amorphous 1:3:6 indium-gallium-zinc oxide, Zn atom (neighbours O at 1.85, 1.90 and 1.92 Å; nearest metal Zn at 3.07 Å; 2.31 Å from the defect) at an O vacancy (charge +2; the missing O was bonded to 1 Ga and 3 Zn; nearest metals Zn at 2.3 Å, Zn at 2.5 Å, Zn at 2.6 Å, Ga at 2.8 Å and Zn at 3.2 Å) by HSE06 ΔSCF on r2SCAN geometries (remark: not checked against measurements; a learned potential made the glass; includes a lasting rearrangement of the glass; without the cell's charged background, about 0.2 eV higher per unit of positive charge) → Zn 2p core-level binding energy shift relative to the Zn average in the defect-free film 0.97 eV
substrate-free (100) film of beta-Ga2O3 (C2/m) made up of 6 cationic layers, (hkl) relative to a 12.2 Å × 3.0 Å × 5.8 Å cell, 2 × 1 in-plane supercell, adsorbate-free, 2 Mg on Ga sites with 1 V_O per 35 Å² cell, dopants in the slab's central layers by LDA on r2SCAN+rVV10 geometries (remark: not checked against measurements) → solution energy (taking up rock-salt MgO and giving off β-Ga2O3) 0.990 eV per Mg, doping-induced change in vacuum-level offset (absolute value) 0.14 eV
α-quartz SiO2(0001) (9.7 geminal silanols per nm²) with 6.3 OH per nm² replaced by F, one impact of a neutral 25 eV Ar atom, incident along the normal, aimed at a point 0.1 Å from the highest Si atom, on a line that passes 1.10 Å from F 0.1 Å above the top and 1.50 Å from O 0.4 Å below the top, slab at 0 K, depths below the host's highest atom, negative above it by r2SCAN molecular dynamics (remark: the total energy wasn't well conserved; one trajectory, not a mean) → slab KE at t = 81.1 fs 9.36 eV, slab KE at t = 108.1 fs 9.90 eV, slab KE at t = 135 fs 10.53 eV, slab KE at t = 160.3 fs 9.67 eV, slab KE at t = 186.3 fs 8.81 eV, slab KE at t = 226.7 fs 8.76 eV
reaction Rh(hfac)(CO)2* → Rh(hfac)(CO)* + CO* on Rh(111) precovered with 0.6 hfac per nm², 1.57 nm² cell, hfac: hexafluoroacetylacetonate by rev-vdW-DF2 → length of the breaking Rh-C bond in the transition state 2.83 Å, imaginary frequency of the transition state (magnitude, rigid slab) 161 1/cm, net Bader charge of the adsorbate at the transition state -0.69 e, zero-point energy contribution to the forward activation barrier -0.01 eV
amorphous 5:1:6 indium-gallium-zinc oxide, In atom (bonded to 6 O; 3.03 Å from the defect) at an O vacancy with one H 3.7 Å away (charge -1; as H on metal; the missing O was bonded to 2 In and 2 Zn; the metals nearest to the vacant site are Zn at 1.8 Å, In at 2.0 Å, Zn at 2.3 Å, In at 2.7 Å and In at 3.4 Å) by DFT (r2SCAN) (remark: such values missed their lab check, which had only other elements; a learned potential made the glass; it may ionize in a larger cell; metals trap two of the electrons, and in HSE06 such forms are almost never as stable as charge +1) → nuclear quadrupole interaction constant C_Q(¹¹⁵In) 173 MHz, η_Q 0.57
the aqueous cleavage of the Ge-O bond of Ge(OH)-OGeOH (a cluster model of GeO) by HF, 3 further explicit waters, etchant at 1 mol/L, associative path by ωB97M-V/SMD//B3LYP-D4 (remark: this method missed its lab check) → free energy of the product complex with respect to the isolated reactants at 25 °C -24.9 kJ/mol
4H-SiC in P6_3mc, Sc(Si)–Mg(Si), 4H polytype, charge -1, Cs symmetry, local vibrational mode: the 3rd highest of 3, mostly of atoms other than the defect's Mg, in a phonon gap by DFT (r2SCAN) (remark: its lab check passed, but had no case like this; the ground state's spin is unsure) → change in harmonic vibrational wavenumber when magnesium-26 replaces magnesium-24 in the defect center -1.1 1/cm, change in harmonic vibrational frequency when carbon-13 replaces one carbon-12 atom 2.10 Å from the defect's magnesium -14.4 1/cm
hexafluorobutadiene adsorbed on Si(100)-(2×1), with one F on each dimer atom, associative (non-dissociative) adsorption at 0.85 nm⁻² by r2SCAN+rVV10 (remark: at best metastable, as a reacted form is lower in r2SCAN+rVV10) → closest-contact distance between adsorbate F and surface F atoms not bonded to each other 2.70 Å, largest change in d(C–F) from the free to the adsorbed molecule 0.014 Å
the reaction cyclo[C(CH2O)CHCHCHCH]* → cyclo[C(CHO)CHCHCHCH]* + H* on Ir(100) by r2SCAN+rVV10//rev-vdW-DF2 (remark: not checked against measurements) → reaction energy relative to isolated adsorbed species, without coadsorbate interactions -0.11 eV
reaction Ru(CH3)Cp(CO)2(g) + 8 CH3CH(CH3)OH(g) → Ru(s) + 8 CH3C(CH3)O(g) + 2 CO(g) + 6 CH4(g) by r2SCAN+rVV10//rev-vdW-DF2 (remark: this method missed its lab check, putting depositions too far uphill) → electronic energy of reaction 1.19 eV, reaction free energy at 200 °C with each gas at 1 bar -5.12 eV, reaction free energy at 300 °C with each gas at 1 bar -6.25 eV, reaction free energy at 400 °C with each gas at 1 bar -7.38 eV
wurtzite Al0.67Sc0.33N(0001) capacitor with short-circuited Pt(111) electrodes, 8 cation planes, ordered alloy with zigzag chains of the minority cation, fcc Pt strained to the film, abrupt single-domain model, first metal plane of the top electrode replaced by Al, polarization pointing toward the top interface by PBEsol on r2SCAN+rVV10 geometries (remark: the same calculation in HSE06 missed its lab check; an electrode reconstructed) → electron Schottky barrier height with polarization pointing away from the interface 1.46 eV, electron Schottky barrier height with polarization pointing toward the interface 1.09 eV, hole barrier height for polarization directed away from the interface 1.25 eV, Φ_p (P pointing toward the interface) 1.62 eV
InGaZnO4, recoiling O atom, layered, Ga/Zn-ordered structure, axes b < a < c, bonded to 3 In and 1 Zn, 182-atom cell at 0 K, kicked along [0.54 -0.85 1], 38° from pointing at a bonded neighbour, on a line that passes 0.7 Å from the O atom 4.7 Å ahead, one trajectory after a recoil of 18.8 eV by RPBE on r2SCAN geometries (remark: not checked against measurements) → stored defect energy after relaxation 6.10 eV
Fe on Ga's site with added H near the interface of Si3N4 on the polar faces of GaN, Ga-face GaN(0001)/Si3N4, interface no. 1, 3.2 Å on the GaN side by hybrid DFT (HSE06) (remark: one site in one model; its depth differs with its charge; not checked against measurements) → passivation reaction energy relative to H2 molecules, with the Fermi level at GaN midgap (negative if exothermic) -0.19 eV
pristine monoclinic HfO2(-111), one impact of a neutral 25 eV He atom, normal incidence, impact parameters 0.80 Å to O (1.2 Å deep) and 1.59 Å to Hf (1.2 Å deep), slab at 0 K, depth measured from the topmost host atom, positive inward by r2SCAN molecular dynamics (remark: one trajectory, not a mean) → depth z of the projectile 0.4 fs into the simulation -2.07 Å, depth z of the projectile 2.2 fs into the simulation -1.42 Å, depth z of the projectile 4.1 fs into the simulation -0.77 Å, depth z of the projectile 6 fs into the simulation -0.12 Å, depth z of the projectile 8.1 fs into the simulation 0.51 Å, depth z of the projectile 10.7 fs into the simulation 1.07 Å
H/Si0.25Ge0.75(001)-(2×1) (covered except at the reacting site), band of the antisymmetric Si-B stretch of BH2 bonded to two Si (mixed with the motion of the slab's own bonds; one mode per cell) at the reacting site after the step B2H6(g) → BH3* + BH3(g) (at the two atoms of one dimer (bare Si and bare Si)), in-plane cell area of 2.5 nm² by DFT (PBEsol) (remark: not checked against measurements; the product may have lower forms) → per-cell infrared absorption intensity for light polarized normal to the surface 0.2 km/mol
bare GaN(10-10) surface, ordered monolayer of the thiol C11H25NS (R-SH → RS* + H*, R = 11-aminoundecyl, H* on a surface anion), molecular coverage 2.43 nm⁻², 2 per periodic cell by r2SCAN+rVV10 on rev-vdW-DF2 geometries (remark: this kind of calculation missed its lab check; such changes were mostly too negative) → coating-induced vacuum level shift without band bending -0.65 eV
the reaction Si3H8* → SiH3SiHSiH3* + H* on Co/Si-terminated CoSi(100) precovered with 1.9 (Cp) per nm², 1.56 nm² cell by RPBE//rev-vdW-DF2 (remark: an adsorbate has partly split; an adsorbed state may be short-lived; it may split as it lands) → E_TS − E_IS, with the adsorbed reactant as initial state 0.22 eV
near-interfacial As vacancy in the Al2O3/GaAs(001) heterostructure (Ga-terminated substrate), IF 1, upper cation-terminated (001) GaAs face against Al2O3, depth 7.6 Å in GaAs, NN: 4 Ga by HISS (remark: one site in one model; the same calculation in HSE06 missed its lab check) → ε(+3/+1) − E_VBM, GaAs 0.08 eV, ε(+1/-1) − E_VBM, GaAs 0.96 eV
nitrogen in-diffusion at the stepped Mo(321) surface, adsorbed nitrogen at 5.4 atoms per nm² (3 per cell), only the most loosely bound atom below the surface, moving from its most favorable site at most 2.15 Å deep to the most favorable one between 2.15 and 4.3 Å deep by r2SCAN+rVV10 on rescaled rev-vdW-DF2 geometries (remark: not checked against measurements) → E_a (overall, without ZPE) 1.74 eV
ZrO2 glass, reaction Zr-O + H2S → Zr-SH + H-O of one molecule with one Zr-O bond, scission of one 1.96 Å bond chosen for its low-energy product, with 6 O around the attacked zirconium and 2 Zr subtending 146° at the leaving oxygen by transition-state theory on r2SCAN+rVV10 (remark: not checked against measurements; a learned potential made the glass; other bonds change too; no tunnelling or back reaction) → log10 of the pre-exponential factor in s⁻¹ at 25 °C, including the zero-point contribution 14.8, log10 of the pre-exponential factor in s⁻¹ at 400 °C, including the zero-point contribution 13.9, log10 of the pre-exponential factor in s⁻¹ at 900 °C, including the zero-point contribution 13.7
clean (110)-oriented GaAs surface, neutral Bi atom on As's site, A = 1.35 nm² per surface cell by rev-vdW-DF2//r2SCAN+rVV10 (remark: r2SCAN+rVV10 missed its lab check) → E_seg(6→surface), negative = favourable -0.83 eV, E(layer 2) − E(layer 6) -0.16 eV, ΔE_seg from layer 6 to layer 3, negative when the atom prefers layer 3 -0.13 eV, segregation energy from layer 6 to layer 4, negative if favorable -0.03 eV
wurtzite AlN in P6_3mc, S(N)–Ga(Al), charge 0, spin 1/2, about Cs symmetry, nucleus: Al with 4 N at 1.86 to 1.91 Å, 3.31 Å from the atom with the most spin by hybrid DFT (HSE06) (remark: the isotropic part lacks core polarization) → a_iso(²⁷Al) 37.2 MHz, ²⁷Al dipolar hyperfine coupling b (A_∥ = a_iso + 2b) 1.68 MHz
the gas-phase protolysis Si(CH3)3(N(CH3)2) + HBr → SiBr(CH3)3 + HN(CH3)2 by ωB97M-V//ωB97X-D3(BJ) (remark: this method missed its lab check on activation energies) → TS enthalpy at 298 K relative to separated reactants (singlet pathway, step 2 of 2) 3.7 kJ/mol
SiO2 glass with six Si atoms per OH group (represented by Si36O75H6), reaction Si-O + H2S → Si-SH + H-O of one molecule with one Si-O bond, once the molecule has reacted with one 1.61 Å bond between the attacked Si (bonded to 4 O) and the leaving O (bonded to 2 Si, bond angle 140°), selected for its low transition state by r2SCAN+rVV10 (remark: the glass is a bond-switching model) → distance between the attacked Si and the leaving O 3.35 Å, internuclear distance r between the attacked silicon and the sulfur of the attacking molecule 2.11 Å, r(S_mol···H_transferred) 2.57 Å, r(leaving O···transferred H) 0.97 Å